Task: estimate the PBE result for a 2D slab of GeSSe (in the SnSSe lattice).
Answer: mean distance to the nearest neighbour 2.563 Å, height between the outermost atoms 2.950 Å and mean distance from the Ge site to its 6 nearest neighbours 2.585 Å

Q: What does PBE give for Ni₃CuBi₂ (P6̄m2) (in the Ni₃CuIn₂ lattice)?
A: The mean distance to the nearest neighbour is 2.555 Å and the mean distance from the Bi site to its 11 nearest neighbours is 2.713 Å.

Task: estimate the PBE result for CoNiAs₂ (P3̄m1) (uniaxially strained by -2.4% along [112̄0], zero transverse strain).
Answer: mean distance to the nearest neighbour 2.397 Å, shortest distance from Ni to its first shell of neighbours 2.432 Å and longest distance from Ni to its first shell of neighbours 2.508 Å

Task: estimate the PBEsol result for ZrTi3O8 (Pm) (+2% uniaxial strain along [100], other dimensions held).
Answer: mean distance to the nearest neighbour 1.865 Å, shortest distance from Zr to its first shell of neighbours 1.945 Å and longest distance from Zr to its first shell of neighbours 2.157 Å

Q: What does PBE give for B₂NAs (P3m1) (in the B₂NP lattice)?
A: The mean distance to the nearest neighbour is 1.676 Å and the mean distance from the As site to its 4 nearest neighbours is 1.919 Å.

Task: estimate the PBEsol result for SnSi₅Ge₆ (Pmm2) (uniaxially strained by +1.5% along [010], zero transverse strain).
Answer: mean distance to the nearest neighbour 2.433 Å, shortest distance from Ge to its first shell of neighbours 2.409 Å and longest distance from Ge to its first shell of neighbours 2.630 Å

Task: estimate the PBE result for a sheet of HfSn2S4Se2 (+1.2% biaxial strain in its plane).
Answer: mean distance to the nearest neighbour 2.612 Å, height between the outermost atoms 3.164 Å, shortest distance from Se to its first shell of neighbours 2.702 Å and longest distance from Se to its first shell of neighbours 2.781 Å

Q: What does PBEsol give for TaNb₂VO₁₀ (Amm2) (+2% biaxial strain parallel to (100), zero out-of-plane strain)?
A: The mean distance to the nearest neighbour is 1.819 Å, the shortest distance from O to its first shell of neighbours is 1.718 Å and the longest distance from O to its first shell of neighbours is 2.000 Å.